Simulation summary

* Li1 Mn1 S2 (space group C2/m, #12), (11$\bar{1}$)-oriented surface: r²SCAN surface energy per unit area 0.3 J/m2